Simulation summary

r2SCAN on HSE06 geometries gives Ir on Hf's site in monoclinic HfO2 [P21/c] (charge -2, spin 1/2, about C1 symmetry) (remark: this charge is never the stable one) a N↑ − N↓ summed over all Hf atoms of 0.01 electrons, a N↑ − N↓ summed over all Ir atoms of 0.80 electrons and a N↑ − N↓ summed over all O atoms of 0.19 electrons.